First-principles data

Calculations on Pd<sub>3</sub>Se<sub>4</sub> (C2/m) (uniaxial [100] strain of -1.5%, laterally clamped) with DFT-HSE06 yield a DOS near E<sub>F</sub> (about ±0.2 eV) of 0.334 states/eV per atom.
Calculations on Li<sub>7</sub>Cu (Cmmm) with DFT (LDA) yield a DOS near E<sub>F</sub> (about ±0.2 eV) of 0.394 states/eV per atom.
With DFT-r2SCAN, we obtain for Au<sub>3</sub>Hg<sub>4</sub> (I4/mmm) a DOS near E<sub>F</sub> (about ±0.2 eV) of 0.342 states/eV per atom.
With DFT-r2SCAN, we obtain for ZrNbInC (P-3m1) a DOS near E<sub>F</sub> (about ±0.2 eV) of 0.309 states/eV per atom, a G<sub>VRH</sub> of 97.70 GPa, a polycrystalline Young's modulus (Hill) of 239.5 GPa, a C<sub>11</sub> of 283.3 GPa, a C<sub>12</sub> of 75.22 GPa and a C<sub>13</sub> of 83.68 GPa.
With GAM, we obtain for Sc<sub>5</sub>Co (C2/m) (ε<sub>biax</sub> = +1% in the (001) plane, all other strains zero) a DOS near E<sub>F</sub> (about ±0.2 eV) of 1.360 states/eV per atom.
With DFT-r2SCAN, we obtain for IrAg<sub>2</sub>Ni (I4/mmm) (remark: doubtful: the average over energy may be far from the value at the Fermi level itself, and can even change the other way) a DOS near E<sub>F</sub> (about ±0.2 eV) of 1.347 states/eV per atom.
Calculations on Hg<sub>2</sub>Ge<sub>2</sub>Sb<sub>3</sub>P (C2) with r2SCAN-L yield a DOS near E<sub>F</sub> (about ±0.2 eV) of 0.029 states/eV per atom.
Calculations on Nb<sub>3</sub>Os (P4/mmm) with AM05+SOC yield a DOS near E<sub>F</sub> (about ±0.2 eV) of 0.498 states/eV per atom.
With DFT-HSE06, we obtain for Re<sub>2</sub>MoTe<sub>6</sub> (C2/m) (P = 8 GPa) a DOS near E<sub>F</sub> (about ±0.2 eV) of 0.320 states/eV per atom.
With DFT (LDA), we obtain for Ag7Al3 (C2/m) (remark: doubtful: the k-mesh, or the interpolation on it, may be too coarse) a DOS near E<sub>F</sub> (about ±0.2 eV) of 0.239 states/eV per atom.
Calculations on Mg<sub>2</sub>Co<sub>2</sub>Ga<sub>3</sub> (C2/m) (ε<sub>biax</sub> = -2% in the (001) plane) with DFT-r2SCAN yield a DOS near E<sub>F</sub> (about ±0.2 eV) of 0.535 states/eV per atom, an energy relative to the unstrained structure of 5.379 meV per atom and a mean biaxial stress (tension positive) of -2.791 GPa.
With optB88-vdW, we obtain for Mo<sub>4</sub>AlGeC<sub>2</sub> (P-6m2) a DOS near E<sub>F</sub> (about ±0.2 eV) of 0.573 states/eV per atom.
With DFT-PBEsol, we obtain for UFe2Si2 (I4/mmm, no. 139) (+0.75% isotropic strain within the (001) plane) a DOS near E<sub>F</sub> (about ±0.2 eV) of 0.798 states/eV per atom, a spin polarisation near the Fermi level of -6.07 %, a largest single-site spin moment (m<sub>max</sub>) of 0.503 μ_B, an energy relative to the unstrained structure of 1.956 meV per atom and a mean biaxial stress (tension positive) of 2.963 GPa.
Calculations on SrAg<sub>4</sub>Zn (P-6m2) (ε<sub>biax</sub> = +3% in the (0001) plane, all other strains zero) with WC yield a DOS near E<sub>F</sub> (about ±0.2 eV) of 0.443 states/eV per atom.
With mBEEF, we obtain for eta-AuSn<sub>4</sub> (Ccce) (uniaxial [010] strain of +3%, laterally clamped) a DOS near E<sub>F</sub> (about ±0.2 eV) of 0.437 states/eV per atom.
Calculations on Ni3CoSn3 (Cm) with DFT-PBEsol yield a DOS near E<sub>F</sub> (about ±0.2 eV) of 0.818 states/eV per atom, a spin polarisation near the Fermi level of -33.53 % and a largest single-site spin moment (m<sub>max</sub>) of 1.253 μ_B.